First-principles data

With DD-PBE0 on HSE06 geometries, we obtain for the sulfur-vacancy pair (S_O–Vac_O) in alpha-quartz SiO2 in P3_221, #154 (charge -1, spin 1/2, about C1 symmetry, nucleus: Si with 3 O at 1.66 to 1.68 Å and 1 Si at 2.37 Å, 2.37 Å from the atom with the most spin) (remark: a lower, rearranged state exists; the isotropic part lacks core polarization) a ²⁹Si Fermi contact term of -512 MHz and an anisotropic ²⁹Si hyperfine constant b (A∥ = a + 2b) of -27.7 MHz. Calculations on a silicon antisite on the carbon site (Si_C) in 3C-SiC (3C polytype, charge +1, spin 1/2, about Cs symmetry, nucleus: Si with 3 C at 1.85 Å and 1 Si at 2.24 Å, 2.24 Å from the atom with the most spin) with PBEsol on HSE06 geometries (remark: the isotropic part lacks core polarization) yield a ²⁹Si Fermi contact term of -10.0 MHz and an anisotropic ²⁹Si hyperfine constant b (A∥ = a + 2b) of -17.5 MHz. Calculations on Au on Si's site next to interstitial vanadium (V, which isn't a vacancy) in diamond cubic Si in Fd-3m (charge 0, spin 1, about C3v symmetry, nucleus: Si with 4 Si at 2.36 to 2.42 Å and 1 V at 2.74 Å, 2.74 Å from the atom with the most spin, mean of 3 alike) with PBEsol on HSE06 geometries (remark: the isotropic part lacks core polarization) yield a ²⁹Si Fermi contact term of 1.65 MHz and an anisotropic ²⁹Si hyperfine constant b (A∥ = a + 2b) of -4.20 MHz.